Simulation summary

r2SCAN+rVV10 with HSE06 band edges gives R-3c AlF3(01-12) on R-3m BaSiF6(10-10) a VBO (AlF3 − BaSiF6) of -1.17 eV and a CBO (AlF3 − BaSiF6) of -0.74 eV.
r2SCAN+rVV10 predicts that cubic SrF2(111)/1L SnS2 (remark: this method missed its lab check) has an out-of-plane ε∞ of the film of 2.18.
r2SCAN+rVV10 gives cubic ZrIr3(111)/hexagonal MoTe2(0001) a shortest distance across the interface of 2.64 Å and an interface dipole barrier of 0.58 eV.
DFT-r2SCAN gives the ZnTe(001)/MoIr interface an interfacial energy of 1.51 J/m^2.
r2SCAN with HSE06 band edges gives the Si(001)/Y3Si5 interface, with segregated Hf (remark: this method failed its lab check) a Schottky barrier to the conduction band of 0.26 eV and a Schottky barrier to the valence band of 0.86 eV.
r2SCAN with hybrid band edges gives amorphous Al0.8Si0.2N1.07 on monolayer WSe2 (remark: a learned potential made the glass; this method failed its lab check) a conduction band offset (barrier for electrons) of 1.267 eV and a valence band offset (barrier for holes) of 1.153 eV.
r2SCAN with HSE06 band edges gives the 4H-SiC(000-1)/TiN interface (remark: this method failed its lab check) a Schottky barrier to the conduction band of 0.35 eV and a Schottky barrier to the valence band of 2.79 eV.
HSE06 + spin-orbit coupling gives the Hg0.4375Zn0.5625S0.875Te0.125–AlSb0.1875As0.8125 heterointerface on Ge0.90625Sn0.09375(110) a VBO (Hg0.4375Zn0.5625S0.875Te0.125 − AlSb0.1875As0.8125) of -0.585 eV, a computed energy gap of Hg0.4375Zn0.5625S0.875Te0.125 of 1.274 eV and a computed energy gap of AlSb0.1875As0.8125 of 1.605 eV.
DFT-r2SCAN predicts that crystalline Ni3Nb on amorphous Al2O3 with 2 O/nm² between them (remark: a learned potential made the glass; this method failed its lab check) has an effective work function (EWF) of 4.495 eV.
r2SCAN+rVV10 gives hexagonal Co(0001)/rhombohedral MnTiO3(0001) a shortest distance across the interface of 2.61 Å and an interface dipole barrier of 1.10 eV.
r2SCAN+rVV10 with HSE06 band edges predicts that a monoclinic SrSiO3(11-1)/cubic ZnTe(110) stack has a VBO (SrSiO3 − ZnTe) of -3.67 eV and a CBO (SrSiO3 − ZnTe) of 0.75 eV.
r2SCAN+rVV10 with HSE06 band edges predicts that a cubic Cs2PtCl6(110)/monoclinic HfSe3(10-1) stack has a VBO (Cs2PtCl6 − HfSe3) of -2.73 eV and a CBO (Cs2PtCl6 − HfSe3) of -0.40 eV.
r2SCAN+rVV10 gives baddeleyite-type HfO2(−111) covered by Sb(0001) (remark: this method failed a lab check: a work of adhesion's change between two substrates) a separation work of 0.44 J/m^2, a W_adh (upper limit 2 × metal surface energy) of 0.44 J/m^2 and a contact angle θ of 63 degrees.
r2SCAN+rVV10 predicts that trigonal GeO2(10-11)/cubic Fe(110) (remark: carriers leaked into the film; this method missed its lab check) has an out-of-plane ε∞ of the film of 3.05.
r2SCAN+rVV10 predicts that trigonal BaZnO2(01-12)/tetragonal AgInS2(101) has an ideal work of separation (W_sep) of 1.26 J/m^2, a shortest distance across the interface of 2.05 Å and an interface dipole barrier of -1.75 eV.
r2SCAN+rVV10 with HSE06 band edges gives P63/mmc Nb4AlC3(0001) on F-43m BN(110) (remark: this method failed a lab check: a barrier's change between two metals on one substrate) a Schottky barrier to the conduction band of 3.02 eV and a Schottky barrier to the valence band of 2.77 eV.
DFT-r2SCAN gives the Si(110)/Zr3Cu4Si2 interface an interfacial energy of 0.66 J/m^2.
r2SCAN with HSE06 band edges gives the AlGaAs2(110)/Hf5Ge3 interface (remark: this method failed its lab check) a Schottky barrier to the conduction band of 0.71 eV and a Schottky barrier to the valence band of 1.03 eV.
r2SCAN with HSE06 band edges gives the OsTi/HfO2 interface (remark: a learned potential made the glass; doubtful) a Schottky barrier to the valence band of 4.186 eV.
r2SCAN+rVV10 with HSE06 band edges gives an orthorhombic Bi2Al4O9(010)/monoclinic Ga2O3(100) stack a VBO (Bi2Al4O9 − Ga2O3) of 0.77 eV and a CBO (Bi2Al4O9 − Ga2O3) of 0.47 eV.
a dielectric-dependent hybrid + spin-orbit coupling predicts that the β-Ga1.75In0.25O3–β-In0.5Al1.5O3 heterointerface on β-In0.5Al1.5O3(001) (remark: this method failed a lab check: barrier for holes) has a VBO (β-Ga1.75In0.25O3 − β-In0.5Al1.5O3) of 0.295 eV.
DFT-r2SCAN predicts that Au on ZnO(10-10) has an interfacial energy of 1.25 J/m^2.
r2SCAN+rVV10 gives orthorhombic ScAlN2(110) [wurtzite (10-10)]/cubic Lu2Ti2O7(110) an ideal work of separation (W_sep) of 1.64 J/m^2, a shortest distance across the interface of 1.81 Å and an interface dipole barrier of 0.10 eV.
r2SCAN+rVV10 with HSE06 band edges predicts that ThO2(110) covered by Mo(110) has a Schottky barrier to the conduction band of 2.23 eV.
r2SCAN with HSE06 band edges gives HfNi2Ga on SiGe(001) (remark: this method failed its lab check) a Schottky barrier to the conduction band of 0.53 eV and a Schottky barrier to the valence band of 0.50 eV.
r2SCAN+rVV10 with HSE06 band edges predicts that I-42d CuGaTe2(110) on F-43m InAs(110) (remark: this method missed its lab check) has a CBO (CuGaTe2 − InAs) of 1.12 eV.
r2SCAN+rVV10 predicts that cubic PdCu3(100)/cubic Y2Ti2O7(100) has a shortest distance across the interface of 1.93 Å and an interface dipole barrier of 0.70 eV.
r2SCAN+rVV10 predicts that Im-3m Nb(110) on P213 RuSi(110) (remark: this method failed a lab check: work of separation) has an ideal work of separation (W_sep) of 4.67 J/m^2.
r2SCAN+rVV10 with dielectric-dependent hybrid r2SCAN band edges gives F-43m CdSe(110) on P-4m2 CdZnTe2(100) [zincblende (110)], fit 3 (remark: this method missed its lab check) a VBO (CdSe − CdZnTe2) of -0.81 eV and a CBO (CdSe − CdZnTe2) of -0.86 eV.
r2SCAN+rVV10 gives Cmcm CrB(111) on Cmcm KCuO2(010) (remark: this method failed a lab check: work of separation) an ideal work of separation (W_sep) of 0.29 J/m^2.
r2SCAN+rVV10 predicts that cubic Lu2Ti2O7(110)/cubic HfO2(110) has an ideal work of separation (W_sep) of 2.12 J/m^2, a shortest distance across the interface of 1.88 Å and an interface dipole barrier of -0.25 eV.
DFT-r2SCAN gives TaSi2 on Si(111), with segregated Sb an interfacial energy of 1.85 J/m^2.